Computed values

amorphous InGaZnO4, In atom (bonded to 6 O; 3.54 Å from the defect) at an O vacancy (charge 0; the missing O was bonded to 2 In, 1 Ga and 1 Zn; nearest metals In at 1.8 Å, Zn at 1.9 Å, Ga at 2.2 Å, In at 2.7 Å and Zn at 3.2 Å)
functional: DFT-r2SCAN
remark: not checked against measurements; a learned potential made the glass; with the core hole its sign may differ
initial-state In 1s binding-energy shift (relative to its element's mean in the defect-free film): 0.04 eV
initial-state In 1s binding-energy shift (relative to the same atom without the defect): 0.06 eV